First-principles data

| Crystal | Space group | Functional | Local magnetic moment on Bi [Bohr magnetons] |
|---|---|---|---|
| Ca4SiBi | C2/c | r²SCAN | 0.03 |